DFT results

Zr-Sn-Bi compound Zr6SnBi2 [P-62m]
functional: DFT (r2SCAN)
lattice parameter a: 7.765 Å
lattice parameter c: 4.087 Å
density ρ: 8.435 g/cm³
nearest-neighbor distance averaged over all atoms: 2.950 Å